First-principles data

formula  symmetry  method  bulk modulus [GPa]
Ba3WO6 (tribarium tungstate)  I41/a  r2SCAN+U  97
InZn2PS2  Imm2  r2SCAN+rVV10  74
AuAgTl2Ge2Te6  C2/c  r2SCAN meta-GGA  17
TlNbSe3  Cmc21  r2SCAN+rVV10  33
ordered NiSb0.5As0.5  P-6m2  r2SCAN meta-GGA  135
InHf3B4  P-6m2  r2SCAN meta-GGA  184
TiMn3  Fm-3m  r2SCAN meta-GGA  79
GaFeBi2O6  R3  r2SCAN+U  112
HgAsO2  P21/c  r2SCAN+rVV10  37
CaYAlGe2  Pnma  DFT (PBEsol)  73
BiIr3TiHf2Sb2  I-4m2  r2SCAN meta-GGA  162
Y3Ca2N4  R-3m  r2SCAN meta-GGA  80